compound; symmetry; functional; volume [Å³ per atom]
Bi4 S1 Se1 Te4; Cm, No. 8; rev-vdW-DF2; 32.4